[r2SCAN] GaSb, H_i–Zn_Ga complex, charge 0, C3v symmetry, local vibrational mode: the 2nd highest of 2, a bend or wag of H across its bonds to Sb and Zn, 2-fold degenerate (remark: less sure, as it changed much with one k-point): mode kinetic energy fraction on the defect H = 0.81, fraction of the mode's kinetic energy on a Sb atom 1.73 Å from the defect's H atom = 0.03, fraction of the mode's kinetic energy on a Zn atom 1.79 Å from the defect's H atom = 0.03